Computed values

formula	symmetry	expt.	theory	static dielectric constant
NiGeB2O6	R-3, rhombohedral	-	r2SCAN+U, with HSE06's ε∞	8.1
Ti6RaO13	P-1, triclinic	-	r2SCANh	43.7
InScSe2	R-3m, rhombohedral	-	DFT (r2SCAN)	46.6
alpha-Fe2O3	-	static permittivity 25 (α, 298 K)	r2SCAN+U, with HSE06's ε∞	21.3